First-principles data

| crystal | case | theory | remark | E_z in the film (+z along the out-of-plane polarization) [MV/cm] |
|---|---|---|---|---|
| ferroelectric Pca2_1 Hf0.5Zr0.5O2(001) film sandwiched between N-terminated TiN(111) electrodes under short-circuit conditions | 8 cation planes thick, ordered alloy, rock-salt TiN strained to fit the film, abrupt single-domain model, polarization counted from cubic fluorite, with 1/2 H added for each outermost cation at its top interface, polarized toward the top interface | r2SCAN+rVV10 | not checked against measurements; an electrode reconstructed | 7.3 |